Simulation summary

TaRh2Al5 (space group I4/mmm, tetragonal), under 6 GPa by PET-OMAD-S (machine-learned potential) → second-order elastic constant C44 110.2 GPa, Poisson's ratio νH in the Hill approximation 0.280, longitudinal sound speed in the polycrystalline material 6.133 km/s, transverse sound velocity vt of the polycrystalline aggregate 3.389 km/s, θD^el 466.3 K
IrAgCoCu (space group P3m1) by SevenNet-l3i5 (machine-learned potential) → second-order elastic constant C44 43.18 GPa, Poisson's ratio νH in the Hill approximation 0.342, longitudinal sound speed in the polycrystalline material 4.528 km/s, transverse sound velocity vt of the polycrystalline aggregate 2.221 km/s, θD^el 308.4 K